DFT results

* Ga vacancy near the interface of Al2O3 on GaN(0001), 3.4 Å into the GaN from interface 1 (Ga-face (0001) GaN against Al2O3), site bonded to 4 N: HSE (remark: one site in one model; a metastable level; not converged with the cell's size; this method missed its lab check) -2/-3 CTL relative to the GaN VBM 1.60 eV, Ec − E(-2/-3), GaN 1.61 eV, thermodynamic transition level ε(-2/-3) relative to the valence band maximum of amorphous Al2O3 2.00 eV, conduction band minimum of amorphous Al2O3 minus the (-2/-3) charge transition level 3.44 eV
* H interstitial at Si3N4/polar GaN interfaces, Si3N4 side of interface 2 between N-polar GaN(000-1) and amorphous Si3N4, depth 2.5 Å, coordinated by 1 N in the +1 charge state and 1 Si in the -1 state: r²SCAN (remark: one site in one model; one charge is only metastable; its depth differs with its charge; the same calculation in HSE06 missed its lab check) +1/-1 CTL relative to the GaN VBM 2.72 eV
* an N vacancy near the interface of SiO2 on the polar faces of GaN, 5.9 Å into the GaN from interface 2, the N face, (000-1), of GaN against SiO2, at a site bonded to 4 Ga: HISS (remark: one site in one model; not converged with the cell's size; an unsure charge correction; the same calculation in HSE06 missed its lab check) +3/+1 CTL relative to the GaN VBM 0.98 eV